Cs<sub>2</sub>F<sub>4</sub>Ni (space group I4/mmm, tetragonal) | MACE-MPA-0 (machine-learned potential) | volume: 19.7 Å³ per atom
InNiPt<sub>6</sub> (space group P4/mmm, tetragonal), under biaxial strain of +1% in the (100) plane | PBEsol | volume: 15.0 Å³ per atom